Computed values

crystal & symmetry & case & method & remark & result & experiment \\
\hline
MgPt$_{2}$Al & P4/mmm & (110) facet, 8.2 Å thin film & HSE12s+SOC & - & density of states within about 0.2 eV of the Fermi level 0.344 states/eV per atom & - \\
TiAl$_{5}$ & C2/m & (010) facet, 4.3 Å thin film & PBEsol+DMFT & - & theoretical band gap 0.00 eV & - \\
Sr3Au2Sn2 & C2/m & (001) surface, 22.7 Å film & optB88-vdW & - & theoretical band gap 0.00 eV & - \\
ZnInNO & Pmc2$_{1}$ & - & DFT-HSE06 & doubtful: it includes the strain energy of another functional's geometry & formation energy -0.71 eV per atom & - \\
Y6Ru5Ag & - & (001) film, about 7 Å thick ({110} on the underlying cubic axes), with Rh for the outermost Ru & DFT (LDA) & - & work function 3.27 eV & - \\
Y$_{3}$Ni$_{2}$AuIn$_{3}$ & P31m & neutral Ni vacancy, 27-atom simulation cell, with respect to the elemental phases & DFT-PBEsol & - & formation energy 1.24 eV & - \\
TiPtS3O & Cm & - & DFT-r2SCAN & - & density 5.356 g/cm³; mean distance to the nearest neighbour 2.125 Å; lattice constant a 10.75 Å; lattice constant b 7.857 Å; lattice constant c 6.556 Å; β of the conventional cell 127.3 ° & - \\
Al$_{3}$As$_{5}$GaIn & Cm, no. 8 & - & DFT-PBEsol & - & longitudinal speed of sound in a polycrystal 5.124 km/s; transverse speed of sound in a polycrystal 2.880 km/s; elastic Debye temperature 331.9 K & - \\
Pt2SnBi & P-6m2 & neutral Bi-on-Pt antisite, 32-atom cell & r2SCAN+D3(BJ) & - & density of states within about 0.4 eV of the Fermi level 0.401 states/eV per atom & - \\
In$_{5}$GaAl$_{2}$N$_{2}$P$_{6}$ & Cm & - & SOGGA & doubtful: it includes the strain energy of another functional's geometry & formation energy -0.14 eV per atom & - \\
CoAuIn & P3m1 & (11$\bar{2}$0) facet, 8.9 Å thin film & HSEsol & - & theoretical band gap 0.00 eV & - \\
RhPoBr & C2/m & 2D slab, number of layers: 3 & rVV10 & - & ionization energy 4.96 eV & - \\
NaLiV2Se3S & C2/m & - & DFT-PBEsol & - & shear modulus (Hill average) 48.72 GPa; Young's modulus (Hill average) 119.2 GPa; highest zone-centre vibration of the computed cell 416.9 cm⁻¹; energy of mixing from NaLiV2S4 and NaLiV2Se4 in the P-3m1 structure 7.589 meV/atom; Poisson's ratio (Hill average) 0.224; longitudinal speed of sound in a polycrystal 5.255 km/s & - \\
Nb$_{4}$AuSiC$_{2}$ & P$\bar{6}$m2 & neutral C vacancy, 32-atom host supercell & HISS & - & density of states within about 0.4 eV of the Fermi level 0.381 states/eV per atom & - \\
Zn2SiO4 & P-3m1 & - & optPBE-vdW & - & formation energy -2.07 eV per atom & Zn2SiO4 (R-3): formation enthalpy = -1636.7 kJ/mol (298 K) \\
In$_{2}$AlP$_{3}$ & C2 & Ru substitutional on In (site 2 of 3), site fraction 1/16 & DFT-PBEsol & doubtful & net spin moment of the cell 0.500 μB; largest spin moment on one atom 0.183 μB & - \\
ScZr6N8 & Fm-3m & neutral N vacancy (5-fold site), 30-atom cell, from the pure elements & MACE-MPA-0 (machine-learned potential) & - & formation energy 3.45 eV & - \\
Y3PdIn2Al3 & P-62m & - & PET-OMat-S (machine-learned potential) & - & lowest optical phonon at the zone centre (negative if imaginary) 88.86 cm⁻¹ & - \\
Ca$_{2}$Au$_{4}$AgAl$_{3}$ & C222 & Cu substitutional on Au (site 2 of 3), site fraction 1/12 & DFT-HSE06 & - & density of states within about 0.4 eV of the Fermi level 0.344 states/eV per atom & - \\
Ru$_{2}$Co & P$\bar{6}$m2 & - & PET-OMat-S (machine-learned potential) & - & volume 12.8 Å³ per atom & - \\
rocksalt MgTe & - & - & TM & - & median energy of the optical transitions 4.437 eV & - \\
Ca$_{4}$Au$_{5}$Si$_{3}$ & Cm & neutral Ca vacancy (next to 7 Au, 4 Ca and 5 Si), 36-atom simulation cell, with respect to the elemental phases & DFT-HSE06 & doubtful: it includes the strain energy of another functional's geometry & formation energy 2.76 eV & - \\
NaOsO3 & Pnma & (100) surface, 8.0 Å film & vdW-DF-cx & - & density of states within about 0.4 eV of the Fermi level 0.591 states/eV per atom & - \\
Ir$_{3}$Co & I4/mmm & (100) facet, 5.6 Å thin film & DFT-PBEsol & doubtful & magnetic moment 0.09 μB per atom & - \\